Calculated properties

amorphous HfO2, reaction Hf-O + H2 → Hf-H + H-O of one molecule with one Hf-O bond, at one 2.35 Å bond picked for a low transition state, with the attacked Hf bonded to 6 O, and the leaving O to 3 Hf at angles of 101° and 139° to the bond
functional: transition-state theory on r²SCAN+rVV10
remark: not checked against measurements; a learned potential made the glass; the search is unsure in glasses with a metal; no tunnelling or back reaction
log10 of the rate constant in s⁻¹ (once the molecule is beside the bond, 400 °C): 10.6
log10 of the rate per bond in s⁻¹ (in equilibrium with the gas at 1 bar, 400 °C): 0.3
log10 of the rate constant in s⁻¹ (once the molecule is beside the bond, 900 °C): 11.4
log10 of the rate per bond in s⁻¹ (in equilibrium with the gas at 1 bar, 900 °C): 2.9

aqueous cleavage of the Si-Sb bond of SiH2(OH)-SbH2 (a cluster model of antimony-doped silicon) by OH⁻, 3 additional explicit H₂O, etchant at 1 mol L⁻¹, associative reaction path
functional: LC-ωPBE-D3(BJ)/SMD//B3LYP-D4
remark: this method missed its lab check; in ωB97M-V/SMD it lies below a neighboring minimum, so is no barrier from that side
Gibbs energy of the second transition state relative to the separated reactants (Si-Sb breaks, 25 °C): 6.8 kJ/mol

a-SiO<sub>2</sub> (4.1 OH/nm²), reaction O-H* + HfCp(NMe2)3 → O-Hf(C5H5)(NMe2)2* + HNMe2 (HfCp(NMe2)3 = (cyclopentadienyl)tris(dimethylamido)hafnium) at a full inhibitor layer of benzotriazole (bound by benzotriazole + OH* → C6H4N3* + H2O; 2.1 per nm²), less one molecule per cell,, 1.45 nm² supercell, gas pressure 10 Pa
functional: transition-state theory on rev-vdW-DF2//r²SCAN+rVV10
remark: not checked against measurements; from a constrained structure, not a true saddle; one patch of a glass that a learned potential made; the reference layer relaxed to a lower form; the slab has a lower form; with estimated vibrations
Arrhenius activation energy of the reaction from the adsorbed state (250 °C): 0.08 eV
log10 of the rate constant of the reaction from the adsorbed state in s⁻¹ (250 °C): 9.5
log10 of the reverse rate constant in s⁻¹ (250 °C): 7.7
log10 of the reaction probability per collision (250 °C): -2.3

gas-phase reaction Sc(OEt)3 → Sc(OH)(OEt)2 + C2H4
functional: ωB97M-V//PBE0-D3(BJ)
remark: not checked against measurements
activation enthalpy at 298 K (one step): 276.7 kJ/mol
Gibbs energy of activation at 298 K and 1 bar (one step): 277 kJ/mol
Gibbs energy of activation at 500 K and 1 bar (one step): 277 kJ/mol
Gibbs energy of activation at 700 K and 1 bar (one step): 276 kJ/mol

wurtzite GaN, Ge-on-N substitution (Ge<sub>N</sub>), total magnetic moment 2 μB for q = +1 and 1 μB for q = 0
functional: DD-r²SCAN
remark: such values missed their lab check
vertical emission energy if radiative (electron capture at charge +1): 1.59 eV
vertical photoionization energy (electron release from charge 0): 2.69 eV
vertical emission energy if radiative (hole capture at charge 0): 1.00 eV
vertical photoionization energy (hole release from charge +1): 2.10 eV

aqueous reaction of the OH⁻ ion with Ge(OH)<sub>3</sub>-NHGe(OH)<sub>3</sub> (a model cluster for the oxidised surface of germanium nitride) that breaks the Ge–N bond, 3 additional explicit H₂O, etchant at 1 mol L⁻¹, associative reaction path
functional: PBE0-D3(BJ)/SMD//B3LYP-D4
remark: this method missed its lab check
Gibbs energy of the third intermediate relative to the separated reactants (adduct, 25 °C): -5.2 kJ/mol
Gibbs energy of the product complex relative to the separated reactants (25 °C): -36.5 kJ/mol

bare RuAl(110), Si atom (bonded to 4 O, and to Ru of the surface) of intact adsorbed Si(OEt)4, coverage 1.00 per nm²
functional: r²SCAN on r²SCAN+rVV10 geometries
remark: at best metastable, as a reacted form is lower
Bader charge of Si (ground state): 2.46 e
Bader charge of Si (with the core hole, counting its charge): 2.12 e
adsorbate's gain of Bader electrons with the core hole (which overstates the charge transfer): 1.02

surface-fluorinated α-Al<sub>2</sub>O<sub>3</sub>(0001), 15.3 F nm⁻², reaction Al* + 3 F* + 2 SiBr4(g) → Al vacancy + AlFBr2(g) + 2 SiFBr3(g) at a top Al atom (originally bonded to 3 O and 3 F), 1.37 nm² supercell
functional: HSE06-D3(BJ)//r²SCAN+rVV10
remark: r2SCAN+rVV10 missed its lab check on which materials etch
overall reaction energy per atom removed: 4.07 eV

beta-Ga<sub>2</sub>O<sub>3</sub> (C2/m) containing 3.2×10²¹ tantalum atoms per cubic centimeter in place of 8.33% of its gallium atoms, neutral dopants periodically arranged on sites with 6-fold oxygen coordination, undoped lattice constants from r2SCAN, SOC omitted
functional: LAK on r²SCAN geometries
remark: not checked against measurements; dopant states pin the Fermi level, so the carrier count is an estimate
Fermi level above the conduction band edge: 1.522 eV

a 6-atom Ti cluster on Ir(111), unreacted with the surface
functional: RPBE
remark: the same calculation in r2SCAN+rVV10 missed its lab check; a larger cell may hold a lower, longer shape
energy of the heaped or upright form less the flat-lying form: 1.94 eV

beta-Ga2O3 (space group C2/m), interstitial O, charge -1, spin 1/2, about Ci symmetry, nucleus: Ga with 4 O at 1.81 to 1.86 Å, 6.06 Å from the atom with the most spin, mean of 2 alike
functional: r²SCAN on HSE06 geometries
remark: this charge is never the stable one; the isotropic part lacks core polarization; in a test radical the isotropic part was over 25% off the all-electron value
isotropic ⁶⁹Ga hyperfine coupling a: 7.17 MHz
axial ⁶⁹Ga hyperfine coupling b (A∥ = a + 2b): 0.68 MHz

reaction [TaOCl(OH)<sub>3</sub>(H<sub>2</sub>O)]⁻ + Cl⁻ + H⁺ ⇌ [TaCl<sub>2</sub>(OH)<sub>4</sub>]⁻ + H<sub>2</sub>O in aqueous solution
functional: r²SCAN-D4/SMD//B3LYP-D4 with no outer waters and a literature proton hydration energy
remark: not checked against measurements, and ωB97M-V/SMD's mean absolute error on binding constants is 8.1 log units
log10 of the equilibrium constant at 25 °C: 8.8

the gas-phase reaction Ru(acac)2 + H2O → Ru(OH)(acac) + Hacac, acac: acetylacetonato
functional: r²SCAN-D4//PBE0-D3(BJ)
remark: not checked against measurements; a ground state's spin is unsure; a structure keeps a stray imaginary mode
reaction enthalpy at 298 K: 160.0 kJ/mol

the asymmetric 48.9° grain boundary (1 -4 0)/(-10 -2 7) (Σ51) in CsCl-type ScAl
functional: LAK + Landauer transport
remark: the same calculation in r2SCAN missed its lab check on pure metals' clean boundaries; a lower structure may exist; may depend on the cell's size
specific resistance: 4.31 fΩ m²
mean electron reflection probability (incident from the (1 -4 0) grain): 61.5 %
mean electron reflection probability (incident from the (-10 -2 7) grain): 62.0 %
Landauer conductance per area: 0.1430 ×10¹⁵ S/m²

thermal ALD of molybdenum by successive exposures of Mo(110) to cyclopentadienylmolybdenum dicarbonyl nitrosyl, O<sub>2</sub> and H<sub>2</sub>, doses: 10 Pa for 2 s then 100 Pa for 10 s then 100 Pa for 10 s, with 5 s purges
functional: a mean-field microkinetic model on rev-vdW-DF2 (worse than guessing on published processes)
remark: this model missed its lab check; the model has no sink for the precursor's carbon, so any that stays limits growth; saturation is unsure, as dense layers rebuild the surface; by-products leave only because the model's crowding weakens their binding; self-limited growth; the cycles swing, perhaps falsely, and their mean is taken
net Mo growth per cycle (400 °C): 2.2 atoms/nm²

SiBCN glass (H atomic fraction 8%, model stoichiometry Si<sub>28</sub>B<sub>24</sub>N<sub>54</sub>C<sub>8</sub>H<sub>10</sub>), one H2O molecule, site: bottleneck of one cell, ring atoms: 4 Si, 5 B, 9 N, center to nearest atom of undisturbed glass: 1.78 Å, closest contact: O–H 1.86 Å
functional: rev-vdW-DF2 on r²SCAN+rVV10 geometries
remark: not checked against measurements; the glass is a bond-switching model; for the intact gas, which may also react with the glass; a lower path may be missing
barrier to permeation (highest point of the easiest path through the glass, relative to the free gas): -0.06 eV
barrier to diffusion (highest point of the easiest path through the glass, relative to the lowest site): 0.78 eV

rutile TiO2 with 1 Al for Ti and 1 F for O in 8 formula units, lowest arrangement found, (110) film at +2% biaxial strain, space group P1, the ideal rutile cell's axes a ≤ b, single domain at 0 K and fixed strain
functional: DFT (PBEsol)
remark: the same calculation in r2SCAN+rVV10 missed its lab check; the cell is polar, so this may be a frozen ferroelectric's response; undoped rutile TiO2 comes out much too soft
lowest principal static permittivity: 72.3
middle principal static permittivity: 113
highest principal static permittivity: 206

gaseous SnMe3(NEt2), name: (diethylamido)trimethyltin
functional: PBE0-D3(BJ)//ωB97X-D3(BJ)
remark: not checked against measurements; the ion is at best metastable
adiabatic electron affinity: -0.45 eV
anion vertical detachment energy: 0.96 eV

perovskite CaTiO3 with 4 Y for Ca and 4 Al for Ti in 8 formula units, one quasi-random cell, stress-free, space group P1, pseudocubic axes a ≤ b ≤ c
functional: DFT-LDA
remark: not checked against measurements; the perovskite cell's tilts and polarity may come from its cation order; includes local shifts around the defects
mean polar displacement of Ti along a: 0.011 Å
mean polar displacement of Ti along b: 0.011 Å
mean polar displacement of Ti along c: 0.017 Å

amorphous InGaZnO4, In atom (bonded to 5 O; 3.66 Å from the defect) at an O vacancy holding one H (charge +1; as H on metal; the missing O was bonded to 1 In, 2 Ga and 1 Zn; nearest metals Ga at 1.8 Å, Zn at 2.1 Å, In at 2.3 Å, Ga at 2.3 Å and Ga at 3.4 Å)
functional: r2SCAN meta-GGA
remark: not checked against measurements; a learned potential made the glass; without the cell's charged background, about 0.2 eV higher per unit of positive charge; with the core hole its sign may differ
initial-state In 1s binding-energy shift (relative to its element's mean in the defect-free film): -0.26 eV
initial-state In 1s binding-energy shift (relative to the same atom without the defect): -0.11 eV

Al<sub>3</sub>Sc (space group Pm-3m), freestanding (111) thin film (t = 0.71 nm), 3-atomic-layer slab, ordered Cl adsorption on the top side at a coverage of 3.5 × 10¹⁴ atoms/cm², conduction along [1-21] at 300 K
functional: PBEsol on rescaled r²SCAN geometries
remark: not checked against measurements
ballistic conductance per width: 2.91 G₀/nm
ballistic conductance per cross-sectional area: 0.320 ×10¹⁵ S/m²
ratio to the bulk's ballistic conductance per area: 0.564
ratio to the bulk's conductivity (at the same constant relaxation time): 0.205
ratio to the clean film's ballistic conductance (along the same crystal direction): 0.962

elementary step CH<sub>3</sub>CHCH* → CH<sub>2</sub>CHCH* + H* at the Co/Si-terminated (110) surface of CoSi<sub>2</sub>
functional: r²SCAN+rVV10//rev-vdW-DF2
remark: not checked against measurements
reaction energy (each species adsorbed separately): -0.14 eV

interstitial C near SiO<sub>2</sub> on the (0001) and (000-1) faces of 4H-SiC, 2.4 Å into the 4H-SiC from interface 2, the C face, (000-1), of 4H-SiC against SiO2, bonded to 2 C at charge +2, bonded to 2 C + 2 Si at charge -2
functional: HISS
remark: one site in one model; shallow levels aren't counted
stable charge with the Fermi level at the VBM of 4H-SiC: 2 e
stable charge with the Fermi level at the CBM of 4H-SiC: -1 e

tetragonal GeO<sub>2</sub>, As-on-Ge substitution (As<sub>Ge</sub>), charge -1, atom: Ge with 6 O at 1.84 to 1.93 Å, 2.9 Å from the defect
functional: PBEsol ΔSCF on r²SCAN geometries
remark: such values missed their lab check
core-level Ge 2p binding-energy shift (relative to the perfect crystal): -0.53 eV